Task: estimate the PBEsol result for Ba1 Co1 O6 Os1 (11-20) [P312] (10.2 Å film).
Answer: net magnetization 0.11 Bohr magnetons per atom

Task: estimate the PET-OMAD-S (machine-learned potential) result for Ir4 Pd1 Sc5 [P4/mmm].
Answer: C44 76.45 GPa, polycrystalline Poisson's ratio ν (Hill average) 0.329, polycrystalline longitudinal sound velocity 4.524 km/s, shear sound speed (polycrystalline) 2.282 km/s and Debye temperature ΘD from the average sound velocity 299.5 K

Q: What does vdW-DF3-opt2 give for a two-dimensional crystal of ZrTe (zirconium monotelluride) [P4/nmm] (3 layers)?
A: The calculated Eg is 0.00 eV.

Q: What does PBEsol give for Cd1 Hg2 Te3 (010) [Cc] (13.8 Å film)?
A: The electron affinity is 4.41 eV.

Task: estimate the mBEEF result for a two-dimensional crystal of Cl1 Hg1 Te1 [P-1] (4 layers).
Answer: directional harmonic mean hole mass ⟨1/mh*⟩⁻¹ 0.234 m_0

Q: What does LDA+U give for gadolinium replacing protactinium in fluorite protactinium dioxide (1 in 8)?
A: The density of states within about 0.4 eV of the Fermi energy is 1.004 states/eV per atom, the spin polarization around the Fermi energy is -1.37 %, the total spin magnetic moment of the cell is 6.888 μB and the maximum spin magnetic moment on a single atom is 6.860 μB.

Q: What does PET-MAD-S 1.6 (machine-learned potential) give for As3 B5 Sb2 [C2]?
A: The formation energy from the elements is 0.09 eV/atom.

Q: What does LDA give for the (11-20) surface of In3Te [R-3m] (4.1 Å film)?
A: The calculated Eg is 0.00 eV.

Q: What does r²SCAN+rVV10 give for lithium replacing palladium in Al1 In1 Ni2 Pd2 Ti2 [P-4m2] (1 in 8)?
A: The density of states within about 0.4 eV of the Fermi energy is 0.693 states/eV per atom.

Q: What does r2SCAN give for Ag1 C2 Rb1 (110) [P4/mmm] (9.5 Å film)?
A: The electron affinity is 2.28 eV.

Q: What does BEEF-vdW give for Mn2 S4 Ti1 [C2/m]?
A: The net magnetization is 0.85 Bohr magnetons per atom.

Q: What does HSE06 give for Cu1 Pt1 Zr4 (110) [P4/mmm] (7.0 Å film)?
A: The density of states within about 0.2 eV of the Fermi energy is 0.780 states/eV per atom.

Task: estimate the HSE06 result for Cl6 Ho1 Na3 [P2_1/c].
Answer: calculated Eg 5.74 eV

Q: What does r2SCAN give for the (101) surface of Cr8Rh [I4/mmm] (10.8 Å film)?
A: The surface energy γ is 3.35 J/m^2.

Q: What does r²SCAN+rVV10 give for Mg substituting for In (site 5 of 7) in In7P6Sb [Cm] (1 in 21) (remark: doubtful: it includes the strain energy of another functional's geometry)?
A: The substitutional energy is -0.37 eV.

Task: estimate the HSE06 result for BeO (beryllium oxide) [P4_2/mnm].
Answer: calculated largest gap near EF 9.178 eV and calculated gap between the highest occupied and lowest unoccupied levels 9.178 eV
In experiments on BeO (P63mc), the band gap is 10.5 eV.